(001) SiSn surface [P4322, No. 95], H-capped slab of thickness 7.4 Å
functional: MS-B86bl
calculated band gap: 1.87 eV

(001) BaTiO3 surface [C2/m, No. 12], film thickness 12.1 Å
functional: HSE
electron affinity: 1.89 eV
expt.: BaTiO3 (phase not stated): electron affinity = 3.82 eV (conduction band minimum relative to vacuum)